DFT results

r2SCAN+rVV10 run on trititanium pentoxide (Ti₃O₅) in C2/m, #12 finished: total magnetic moment per atom = 0.09 Bohr magnetons per atom
Boltzmann equation in PET-OMAD, on a structure that the potential relaxed and DFT didn't run on InO₃Sc in R3c, #161, temperature: 300 finished: average lattice thermal conductivity at 300 K from the Boltzmann transport equation with a machine-learned potential = 10.66 W/mK, lattice contribution to the thermal conductivity at 300 K, maximum over all directions (Boltzmann transport, machine-learnt potential) = 10.93 W/mK, smallest eigenvalue of κ_lat (ML potential, phonon BTE, T = 300 K) = 10.53 W/mK, lattice thermal conductivity anisotropy ratio κ_max/κ_min at 300 K (BTE, machine-learned potential) = 1.04, average isotopically pure lattice thermal conductivity at 300 K (BTE, machine-learning potential) = 10.67 W/mK, average fractional linewidth Γ/ω at T = 300 K from the phonon BTE with an ML potential = 2.0 %